| Formula | Space group | System | Method | Result |
|---|---|---|---|---|
| hexagonal Cu6InSn | P-6m2 | 1/1 SL | SevenNet-0 (machine-learned potential) | volume per atom 14 Å³ per atom |
| trigonal Cu2Sc3 | P-3m1 | - | r²SCAN+SOC | volume per atom 20 Å³ per atom |
| trigonal AlNa2Te4Ti | P-3m1 | 1/1 SL | PBEsol | net spin moment 0.1 μB per atom |
| tetragonal AlCo2GaMn2Rh2 | P-4m2 | 1/1 SL | LDA | volume per atom 12 Å³ per atom |